{"formula": "c-indium sesquioxide", "case": "Mo_{In}-Mg_{In} pair, charge +1, spin 1/2, on the In site with 6 O at a mean 2.18 Å and the In site with 6 O at a mean 2.19 Å, about C1 symmetry, nucleus: In with 6 O at 2.12 to 2.27 Å, 3.4 Å from the atom with the most spin", "xc": "HSE", "quadrupole coupling eQVzz/h of ¹¹⁵In [MHz]": 123, "field-gradient asymmetry η": 0.73, "net spin on the atom (in its Voronoi cell) [electrons]": 0.009, "net s spin on the atom (in its PAW sphere) [electrons]": 0.007, "net p spin on the atom (in its PAW sphere) [electrons]": 0.004, "net d spin on the atom (in its PAW sphere) [electrons]": 0.001}
{"formula": "IGZO", "sg": "P2/m", "case": "V_{In}-Hf_{In} pair, Ga and Zn ordered in rows, charge -1, spin 1/2, on the In site with 6 O at a mean 2.19 Å and the In site with 6 O at a mean 2.19 Å, about C1 symmetry, nucleus: In with 6 O at 2.11 to 2.26 Å, 3.99 Å from the atom with the most spin", "xc": "DD-PBE0 on HSE06 geometries", "remark": "the sign means little, as η is near 1", "quadrupole coupling eQVzz/h of ¹¹⁵In [MHz]": -132}